product complex of the gas-phase protolysis Pt(MeCp)(CH3)3 + HBr → Pt(CH3)3Br + MeCpH, singlet; MeCpH: 1-methylcyclopentadiene
functional: ωB97X-D3(BJ)
ΔS with respect to the free reactants at 298 K and 1 bar: -146.5 J/(mol K)
sum of Hirshfeld charges on the atoms of the first reactant: 0.33 e

β-gallium(III) oxide (#12), substitutional palladium impurity at the gallium site (PdGa), octahedral Ga site, +1 charge state, phonon-carrier scattering neglected, defect concentration 1×10²⁰ cm⁻³, 300 K, RTA
functional: HSE06 (partly with r2SCAN force constants) + T-matrix and Boltzmann transport
remark: the same calculation in r2SCAN missed its lab check on dopants that give free carriers; the defect's scattering is probably a little low
upper cutoff frequency for 50% of the cumulative phonon thermal conductivity: 2.2 THz
phonon mean free path at 50% cumulative thermal conductivity: 76 nm

F on O's site in amorphous In-Ga oxide (In:Ga = 2:1), at an O site originally bonded to Ga at 1.87 Å, Ga at 1.89 Å, In at 2.41 Å, In at 2.47 Å, Fermi level at the conduction band minimum, against ½F2 and ½O2
functional: DFT-HSE06
remark: a learned potential made the glass; not checked against measurements; one site in one model; includes a lasting rearrangement of the glass
formation energy in charge state +1: -0.45 eV

Sn–O bond scission in Sn(OH)3-OSn(OH)3, a molecular model of SnO2, via acidic hydrolysis with H3O⁺ in water, 2 additional explicit water molecules, 1 M etchant, hydrolysis
functional: r2SCAN-D4/SMD//B3LYP-D4
remark: this method missed its lab check; in ωB97M-V/SMD it lies below a neighboring minimum, so is no barrier from that side; includes the metal's uptake of water; the metal may hold too few waters; forms with a further bridge, which can be much lower, were left out
ΔG(separated reactants → TS) at 25 °C for Sn–O rupture: -41.7 kJ/mol

amorphous Ga-Zn mixed oxide with a molar Ga-to-Zn ratio of 1:1, Zn atom (neighbours O at 1.89, 1.92, 2.06 and 2.48 Å; nearest metal Ga at 2.90 Å; 3.07 Å from the defect) at an O vacancy (charge +2; the missing O was bonded to 1 Ga and 3 Zn; nearest metals Ga at 2.2 Å, Zn at 2.7 Å, Zn at 2.8 Å, Zn at 2.8 Å and Zn at 3.1 Å)
functional: LAK ΔSCF on r2SCAN geometries
remark: not checked against measurements; a learned potential made the glass; includes a lasting rearrangement of the glass; without the cell's charged background, about 0.2 eV higher per unit of positive charge
Zn 2p core-level binding energy shift relative to the Zn average in the defect-free film: 0.66 eV

[WO2(H3SiO4)2(OH)(H2O)]⁻ anion in water, octahedral, singlet, ligand bound by 2 O, protonated at O ×6; ligand, in any protonation state: silicate
functional: ωB97M-V/SMD//B3LYP-D4 with 12 explicit outer waters
Σq_IAO(outer H2O): -0.11 e

amorphous oxide with a metal composition of In:Ga:Zn = 5:1:3, O atom (bonded to 3 In and 1 Zn; 3.61 Å from the defect) at an O vacancy (charge +2; the missing O was bonded to 1 In and 3 Zn; nearest metals Zn at 2.2 Å, In at 2.2 Å, Zn at 2.3 Å, Zn at 2.3 Å and In at 2.8 Å)
functional: DFT-r2SCAN
remark: such values missed their lab check; a learned potential made the glass
¹⁷O C_Q: 2.18 MHz
quadrupole asymmetry parameter η: 0.69

the aqueous cleavage of the Ge-Si bond of GeH(SiH3)2-SiH3 (a cluster model of SiGe) by water (helped by NH3), 3 further explicit waters, etchant at 1 mol/L, direct path with no adduct
functional: LC-ωPBE-D3(BJ)/SMD//B3LYP-D4
remark: this method missed its lab check
free energy of the pre-reaction complex with respect to the isolated reactants at 25 °C: 23.7 kJ/mol
G_rel(TS1) for Ge-O formation, Ge-Si scission and H transfer (T = 25 °C, separated reactants = 0): 188.0 kJ/mol
ΔG(INT) relative to isolated reactants (bond cleaved, new group on central atom, T = 25 °C): 162.2 kJ/mol
ΔG‡(TS2, H transfer) measured from the separated reactants at 25 °C: 166.4 kJ/mol
Gibbs free energy change from the separated reactants to the product complex at 25 °C: 44.9 kJ/mol

H2PO4⁻ attack on a Si(OSiH3)(OH)F-OSiH3 cluster representing SiO2 with Si–O bond rupture in aqueous medium, associative pathway, 3 additional explicit waters, etchant concentration 1 mol/L
functional: ωB97M-V/SMD//B3LYP-D4
remark: this method missed its lab check
electronic energy of the pre-reaction complex with respect to the separated reactants: -65.9 kJ/mol
electronic energy of the first saddle point (Si–O bond formation) measured from the separated reactants: -51.1 kJ/mol
E_elec rel. to isolated reactants (INT, adduct): -56.3 kJ/mol
electronic energy ΔEel of the second TS (H transfer with rupture of the Si–O bond) referenced to the infinitely separated reactants: -23.8 kJ/mol
ΔE_elec of the product complex vs. separated reactants: -43.4 kJ/mol

HfO2 (Pca21), Si on Hf's site, net spin 1 μB at charge +1 and 0 μB at charge 0
functional: DFT-HSE06
remark: such values missed their lab check
effective mode energy in charge state +1, one-dimensional +1/0 configuration coordinate: 28 meV
Franck–Condon relaxation energy in charge state 0 after a vertical transition from charge state +1: 1.78 eV
Huang–Rhys S of the final charge state 0 after a vertical transition at the geometry of charge state +1: 56
effective mode energy in charge state 0, one-dimensional +1/0 configuration coordinate: 28 meV
free-to-bound emission linewidth at 0 K (electron capture in charge state +1): 0.58 eV

amorphous InGaZnO4, Ga atom (neighbours O at 1.81, 1.88, 1.90 and 2.16 Å; nearest metal Zn at 2.98 Å; 2.13 Å from the defect) at an O vacancy with one H 3.5 Å away (charge 0; as H on metal; the missing O was bonded to 1 In, 1 Ga and 2 Zn; the metals nearest to the vacant site are Zn at 1.6 Å, Ga at 2.1 Å, Zn at 2.2 Å, Zn at 2.2 Å and Zn at 3.6 Å)
functional: HSE06 on r2SCAN geometries
remark: a learned potential made the glass; this form is never the stable one in HSE06
s-orbital spin population in the atom's PAW sphere: 0.013 electrons
np↑ − np↓ within the atomic PAW sphere: 0.045 electrons
local d spin magnetization in the PAW sphere: 0.015 electrons

diamond (carbon), aluminum–aluminum complex (AlC–AlC), charge +1, spin 1/2, about Cs symmetry, nucleus: C with 3 C at 1.49 to 1.63 Å and 2 Al at 1.79 to 2.26 Å, 4.17 Å from the atom with the most spin
functional: r2SCAN on HSE06 geometries
remark: in a test radical the isotropic part was over 25% off the all-electron value
isotropic ¹³C hyperfine coupling constant: 10.0 MHz
axial component b of the carbon-13 hyperfine tensor (A∥ = a + 2b): 4.73 MHz

freestanding ZnO thin film with (10-10) orientation and 6 cation layers derived from the wurtzite structure (P63mc), 2×1 cell, bare, 2 N and 1 V_O per 34 Å² cell with N substituted for O, dopants in the second cation layer
functional: LDA on r2SCAN+rVV10 geometries
remark: the same calculation in r2SCAN+rVV10 missed its lab check; unsure, as the film's gap is nearly or fully closed in r2SCAN+rVV10 with the dopants in the middle
energy of segregation from the center of the slab (negative if exothermic): -0.243 eV per N

polar orthorhombic (Pca21) HfO2 with Sc on 12.5% of the cation sites and compensating vacancies on 3.12% of the O sites, clamped to the polar phase's (111) plane at 0% biaxial strain, in its own lowest orientation, one quasi-random Hf28Sc4O62 cell
functional: HSE06 on r2SCAN+rVV10 geometries
remark: not checked against measurements
total energy relative to the ferroelectric orthorhombic (Pca2_1) film: 0.0 meV per formula unit

monoclinic P21/c ZrO2 co-doped with Si (3.12%) and Sn (3.12%) on the cation sublattice, cell and ions relaxed to zero stress, single Zr30SiSnO64 SQS cell
functional: DFT-HSE06
mean static relative permittivity at constant strain: 18.8
lowest principal static κ at fixed strain: 16.0
second-largest principal static permittivity at constant strain: 19.2
ε_max^S (static, largest principal value): 21.2

cubic ruthenium aluminide (#221), unsupported (111) film with a thickness of 1.12 nm, made, 13-atomic-layer slab, Al termination on both surfaces, ordered F overlayer adsorbed on the upper one at a coverage of 6.5 atoms/nm²
functional: PBEsol on rescaled r2SCAN geometries
remark: not checked against measurements
adsorption energy per F atom relative to ½ F2 (negative = bound, no ZPE): -4.03 eV